| formula | symmetry | functional | result |
|---|---|---|---|
| Ni2MnGe | I4/mmm | DFT (r2SCAN) | shear modulus 62 GPa; Young's modulus 165 GPa |
| Ti3ZnB4 | P-6m2 | DFT (r2SCAN) | density 4.91 g/cm³; energy above competing phases 66 meV/atom; cohesive energy 5.86 eV/atom; states at Fermi level 0.29 per eV per atom |